Simulation summary

| compound | space group | case | functional | remark | result |
|---|---|---|---|---|---|
| reaction Rh(CH2CHCH2)(CO)2* → Rh(CH2CHCH2)(CO)* + CO* on the Al/Rh termination of RhAl(110) precovered by CH2CHCH2 at 2.0 per nm² | - | 1.01 nm² surface supercell | RPBE//rev-vdW-DF2 | - | forward activation barrier from the adsorbed reactant 0.06 eV; transition-state energy referenced to the vapour-phase reactant -0.65 eV; transition-state energy relative to that on the clean surface, both referenced to the gas phase 0.62 eV |
| interstitial hydrogen just below the Si/Ti-terminated (0001) surface of Ti5Si3 | - | H in its lowest-energy position at depths up to 2.15 Å, 2.1 atoms nm⁻² | rev-vdW-DF2 | - | lowest of the three vibrational frequencies of H (host atoms fixed) 630 cm-1; H vib. freq. (fixed host, 2nd highest of 3 modes) 713 cm-1; highest of the three H normal-mode frequencies in a rigid host 720 cm-1 |
| Si(111), with one H on each top Si atom, then modified (added HCl: 1.7 per nm²) | - | recoil ejection of H from the surface, kick along the outward normal to the H atom, which has 1 H-Si bond to the surface and is outermost, 1.15 nm² cell at 0 K | r2SCAN molecular dynamics | this method missed its lab check on differences between elements' cohesive energies | threshold recoil energy E_th 4.02 eV; ratio of threshold recoil energy to frozen-atom removal energy 1.10 |
| molybdenite (molybdenum disulfide) | P63/mmc | S-site Si (SiS) | DD-RSH-CAM | a charge may not be stable | (2-/1-) thermodynamic transition level below the conduction band edge 0.28 eV |
| a-Si2N2O with coverages of 1.7 nm⁻² for NH2, 3.4 nm⁻² for OH and 3.4 nm⁻² for NH | - | etch step (*NH)2(*O)SiF + HCl(g) → (*NH)(*O)SiClF + *NH2 (HCl breaking the Si-N back bond), Si site with initial bond lengths Si–F 1.59 Å, Si–O 1.64 Å, Si–N 1.69 and 1.71 Å, 1.71 Å bond cleaved, 1.18 nm² cell | r2SCAN+rVV10 | its edge-sharing tetrahedra may be unusually reactive; one patch of a glass that a learned potential made; one site of one small amorphous model; the surface is metastable, as it has a lower form | zero-point energy difference, product minus isolated reactants 0.14 eV |
| monoclinic HfO2 | P21/c | Se on O's site, charge +3, spin 1/2, on the O site with 3 Hf at a mean 2.08 Å, about C1 symmetry, nucleus: O with 4 Hf at 2.15 to 2.32 Å, 2.94 Å from the atom with the most spin | r2SCAN on HSE06 geometries | this charge is never the stable one | ¹⁷O NQCC -0.79 MHz; ∫(ρ↑ − ρ↓) dV over the atom's Voronoi cell 0.017 electrons |
| reaction MoCp2Cl2* → MoCpCl2* + (Cp)* on Mo(110) precovered with 9.1 NH per nm² | - | 1.75 nm² surface supercell | harmonic transition-state theory on optB88-vdW//rev-vdW-DF2 | the same calculation in rev-vdW-DF2 missed its lab check on clean surfaces' barriers; the layer rearranges into a higher form than its reference, and a lower one may exist; an adsorbed state may be short-lived; the layer has a lower arrangement that the search missed; only an estimate, as no saddle converged; may be too fast, as any rise to the separated fragments isn't counted | log10 k_fwd (s⁻¹) at 200 °C 3.2; log10 k_fwd (s⁻¹) at 300 °C 4.8; log10 k_fwd (s⁻¹) at 400 °C 5.9 |
| the transition state of the gas-phase reaction Hf(CH3)2Cp2 + SiCl(OSiH3)3 → Hf(CH3)2CpCl + Si(OSiH3)3(cyclo[CHCHCHCHCH]) | - | singlet path, step 2 of 2; second reactant: a molecular model of a chloride; surface modeled: silica | ωB97X-D3(BJ) | - | Si–C distance (bond formed in the reaction) 1.89 Å; Mayer bond order (MBO) of the Si–C bond created during the reaction 0.82 |
| the gas-phase ion-pair formation e⁻ + HfF(NMe2)3 → HfF(NMe2)2⁻ + NMe2⁺ (rearranged) + e⁻ | - | - | r2SCAN-D4//ωB97X-D3(BJ) | not checked against measurements | reaction threshold energy from thermochemistry at 0 K 9.58 eV |
| an extra Ru atom in amorphous ZrSiO4 | - | charge +1, mean over cells | DFT (r2SCAN) | a learned potential made the glass | Bader charge of ruthenium (Ru) at the beginning of the diffusion hop 0.76 e; total magnetisation at the starting point of the migration path 1 μB; shortest interatomic distance to Ru in the initial state of migration 2.04 Å; initial-state strain energy of the glass matrix for migration 1.75 eV |
| ZrO2:Nd (6.25 cat%) in the monoclinic P21/c phase with compensating V_O on 1.56% of sites | - | epitaxially strained to the (111) plane of the polar phase at 0% biaxial strain, in its own lowest-energy orientation, single Zr30Nd2O63 SQS | HSE06 on r2SCAN+rVV10 geometries | not checked against measurements | energy above the polar Pca2_1 film 66.8 meV per formula unit |
| amorphous indium-gallium oxide (3:1 In:Ga) | - | O atom (bonded to 3 In; 3.77 Å from the defect) at an O vacancy (charge 0; the missing O was bonded to 3 In and 1 Ga; nearest metals In at 1.7 Å, In at 2.0 Å, Ga at 2.4 Å, In at 2.7 Å and In at 3.6 Å) | LAK on r2SCAN geometries | such values missed their lab check; a learned potential made the glass | oxygen-17 quadrupolar coupling C_Q 4.39 MHz |
| Ni(iPr-amd) adsorbed on Ni/Si-terminated NiSi(010) (axes b < a < c) | - | iPr-amd: N,N'-diisopropylacetamidinate | rev-vdW-DF2 | - | longest C–N bond in the adsorbed species 1.51 Å |
| hexagonal lanthanum oxide | - | pair made of O-site N and La-site Ge (NO–GeLa), charge +3, spin 1/2, on the O site with 4 La at a mean 2.39 Å, about C1 symmetry, nucleus: La with 6 O at 2.29 to 2.76 Å and 1 N at 2.71 Å, 2.71 Å from the atom with the most spin | r2SCAN on HSE06 geometries | the isotropic part lacks core polarization | isotropic HFCC for lanthanum-139 -3.88 MHz; ¹³⁹La dipolar hyperfine term A_dip (A∥ = A_iso + 2A_dip) 4.35 MHz |
| amorphous form of Ga2O3 | - | O atom (bonded to 3 Ga; 3.34 Å from the defect) at interstitial H (charge -1; as a hydroxyl; nearest metals Ga at 2.5 Å, Ga at 2.6 Å, Ga at 3.1 Å, Ga at 3.1 Å and Ga at 3.2 Å) | DFT (r2SCAN) | not checked against measurements; a learned potential made the glass; metals trap two of the electrons; includes a lasting rearrangement of the glass; without the cell's charged background, about 0.2 eV higher per unit of positive charge; with the core hole its sign may differ | initial-state O 1s core-level shift (CLS) from the mean O binding energy in the defect-free film -0.15 eV; O 1s BE shift (initial state only, same atom, defective minus pristine) -0.07 eV |
| HfZrO4 | Pc | W on Hf's site next to a vacancy of O, polar orthorhombic phase, Hf and Zr in alternate (001) planes, charge +1, spin 1/2, on the O site with 2 Hf and 2 Zr at a mean 2.19 Å, about C1 symmetry, nucleus: W with 6 O at 1.94 to 2.16 Å, part of the defect and with the most spin | r2SCAN on HSE06 geometries | - | ∫(ρ↑ − ρ↓) dV over the atom's Voronoi cell 0.782 electrons |
| As substitutional at the Se site of freestanding single-layer 1T-SnSe2 | - | - | hybrid DFT (HSE06) | the defect holds the carrier little better than the perfect sheet does; the same atoms are lower as another defect; such values missed their lab check | (1+/2+) thermodynamic transition level above the valence band edge -0.37 eV; (1+/2+) thermodynamic transition level below the conduction band edge 1.89 eV; charge-state transition energy E(+2/+1) on the absolute vacuum scale -6.95 eV |
| fifth transition state in the aqueous cleavage of the B-N bond of B(NH2)2-NHB(NH2)2 (a cluster model of boron nitride) by HF with H3O⁺ | - | 3 further explicit waters, etchant at 1 mol/L, its parts already together, associative path; at this point: B-N breaks | B3LYP-D4/C-PCM | - | length of the B–N bond to the leaving group 2.459 Å; magnitude of the imaginary frequency ν‡ 102 cm-1 |
| amorphous indium-zinc oxide (2:1 In:Zn) | - | In atom (bonded to 5 O; to 6 O without the defect; 3.41 Å from the defect) at an O vacancy holding one H (charge +1; as H on metal; the missing O was bonded to 3 In; nearest metals In at 2.1 Å, In at 2.2 Å, In at 2.5 Å, Zn at 3.1 Å and Zn at 3.1 Å) | LAK on r2SCAN geometries | such values missed their lab check, which had only other elements; a learned potential made the glass | ¹¹⁵In NQCC (C_Q) 238 MHz |
| 4H-SiC | P63mc | Ag on Si's site, 4H polytype, hexagonal (h) Si site, charge -1, 2 unpaired electrons, no free-carrier scattering, 1e20 defects/cm³ | HSE06 (partly with r2SCAN force constants) + T-matrix and Boltzmann transport | the same calculation in r2SCAN missed its lab check on dopants that give free carriers; leaves out scattering by the defect's spin or reorientation; rough, as its electronic state depends on the k-points; the force constants are rough | average defect scattering rate of 2 THz phonons from mass contrast alone 0.72 ns⁻¹; average defect scattering rate of 3 THz phonons from mass contrast alone 5.3 ns⁻¹; average defect scattering rate of 4 THz phonons from mass contrast alone 33 ns⁻¹; average defect scattering rate of 6 THz phonons from mass contrast alone 360 ns⁻¹; average defect scattering rate of 8 THz phonons from mass contrast alone 85 ns⁻¹; average defect scattering rate of 12 THz phonons from mass contrast alone 64 ns⁻¹ |
| ZrSiO4 | I41/amd | N on O's site, charge +2, spin 1/2, about C1 symmetry, nucleus: Si with 3 O at 1.59 to 1.60 Å and 1 N at 1.83 Å, 1.83 Å from the atom with the most spin | r2SCAN on HSE06 geometries | a lower, rearranged state exists; the isotropic part lacks core polarization | ²⁹Si a_iso 23.7 MHz; anisotropic ²⁹Si hyperfine constant b (A∥ = a + 2b) 0.26 MHz |
| amorphous mixed oxide of indium, gallium and zinc in the atomic proportions 3:1:1 | - | pristine structure | HSE06 on r2SCAN geometries | such values missed their lab check, which had only other elements; a learned potential made the glass | per-sample mean magnitude of the ¹¹⁵In nuclear quadrupole coupling constant C_Q, averaged across 8 quenched samples 212 MHz; mean absolute C_Q(¹¹⁵In), min. of 8 quenched samples 197 MHz; upper end of the range of mean ¹¹⁵In C_Q magnitudes across 8 quenched samples 225 MHz; 1σ scatter of the mean quadrupole coupling constant magnitude C_Q of ¹¹⁵In over 8 quenched samples 9 MHz |
| InP (F-43m) with Tl on 6.25% of the In sites (1.2×10²¹ cm⁻³) | - | periodic array of neutral dopants, at the undoped r2SCAN+rVV10 lattice, no spin-orbit coupling | TASK on r2SCAN geometries | not checked against measurements | free-carrier-to-dopant ratio n_free/N_dop (carriers in host bands) 0.00 |
| ZrCp(NMe2)3 adsorbed on Ge(100)-(2×1), with one H on each dimer atom | - | coverage 0.78 per nm², reacted: ZrC11H24N3 (with H from the surface, on Ge) | HSE06-D3//r2SCAN+rVV10 | not checked against measurements; other products may be lower | reactive adsorption energy from the gas (negative if exothermic) -1.23 eV |
| the gas-phase protolysis SiH2(N(CH3)2)(OCH3) + CH3OH → SiH(N(CH3)2)(OCH3)2 + H2 | - | - | ωB97X-D3(BJ) | - | length of the newly formed Si–O bond in the first product 1.64 Å; Si–O Mayer bond order in the first product (new bond) 1.19; Hirshfeld stockholder charge on the first product's silicon atom 0.46 e; new H-H bond length (product 2) 0.76 Å; Mayer bond order of the new H-H bond in the second product 1.00 |
| net deposition reaction TiF4(g) + 16/3 SiH4(g) = TiSi2(s) + 1/3 SiHF3(g) + 3 SiH3F(g) + 6 H2(g) | - | - | r2SCAN+rVV10//rev-vdW-DF2 | this method missed its lab check, putting depositions too far uphill | reaction energy from total electronic energies -0.94 eV; Gibbs reaction energy at 200 °C, all gases at 1 bar each -2.52 eV; Gibbs reaction energy at 300 °C, all gases at 1 bar each -2.82 eV; Gibbs reaction energy at 400 °C, all gases at 1 bar each -3.15 eV |
| amorphous mixed oxide of indium, gallium and zinc in the atomic proportions 4:2:3 | - | O atom (bonded to 1 Ga and 2 Zn; 3.63 Å from the defect) at an O vacancy (charge 0; the missing O was bonded to 2 In and 2 Zn; nearest metals Zn at 1.8 Å, In at 1.9 Å, Zn at 2.1 Å, In at 2.4 Å and Ga at 3.4 Å) | DFT (r2SCAN) | not checked against measurements; a learned potential made the glass; with the core hole its sign may differ | initial-state O 1s core-level shift (CLS) from the mean O binding energy in the defect-free film -0.36 eV; O 1s BE shift (initial state only, same atom, defective minus pristine) 0.15 eV |
| bare Pt(111) surface | - | surface Pt atom (bonded to 9 Pt, and to F of the adsorbate; 0.1 Å above the adsorbate-free surface's top heavy atom) beside the adsorbed product of the step WF6 → WF5* + F*, adsorption density 0.94 nm⁻² | PBEsol ΔSCF on r2SCAN+rVV10 geometries | its lab check passed, but had no case like this; the program warned about the relaxation's electronic state; the product may have lower forms | Pt 4f7/2 binding energy (referenced to the Fermi level, calibrated to one measured line) 71.44 eV; Pt 4f7/2 chemical shift referenced to the substrate's own Pt 4f7/2 line 0.38 eV |
| Mo(110)/amorphous SiO2/Mo(110) with an excess of 1.8 O atoms nm⁻² | - | interstitial F (1.7 Å into the amorphous SiO2 from the electrode's outer plane; nearest its centre are F at 0.0 Å, Mo at 2.1 Å and Mo at 2.1 Å) in a stack | PBEsol on r2SCAN geometries | atoms' shifts narrowly missed their lab check; one small model of the interface; the stack has a lower, rebuilt form | initial-state Mo 3d BE with the defect minus that without it, for one atom 4.0 Å from the defect center 0.02 eV |
| aqueous-phase Si–O bond cleavage of Si(NH2)3–OSiH3 (silicon oxynitride cluster) by F⁻ in the presence of NH4⁺ | - | extra explicit H2O: 3, etchant: 1 mol/L, preassociated, mechanism: associative | LC-ωPBE-D3(BJ)/SMD//B3LYP-D4 | this method missed its lab check | G_rel of the 3rd intermediate (adduct, T = 25 °C, zero at isolated reactants) -24.0 kJ/mol; free energy of the Si–O bond-breaking transition state TS4 relative to the isolated reactants at 25 °C 36.7 kJ/mol; relative Gibbs energy of the post-reaction complex (25 °C, separated reactants as zero) -9.2 kJ/mol |
| reactant complex of the gas-phase oxidative addition Ir(Me-amd)(CO) + CH3CH2I → Ir(Me-amd)(C2H5)I(CO) | - | singlet; Me-amd: N,N'-dimethylacetamidinate | ωB97X-D3(BJ) | - | r(C–I) of the scissile bond 2.14 Å; carbon-iodine bond order from Mayer analysis for the bond that the reaction breaks 0.99; Ir–C distance (bond formed in the reaction) 3.63 Å; Mayer bond order (MBO) of the Ir–C bond created during the reaction 0.02; Ir–I distance (bond formed in the reaction) 2.56 Å; Mayer bond order (MBO) of the Ir–I bond created during the reaction 0.65 |
| amorphous gallium-zinc oxide (1:1 Ga:Zn) | - | Zn atom (bonded to 4 O; 2.81 Å from the defect) at interstitial H (charge +1; as a hydroxyl; nearest metals Ga at 2.4 Å, Ga at 2.5 Å, Zn at 2.8 Å, Zn at 2.8 Å and Ga at 3.0 Å) | HSE06 on r2SCAN geometries | such values missed their lab check; a learned potential made the glass | electric quadrupole interaction constant C_Q(⁶⁷Zn) 18.2 MHz |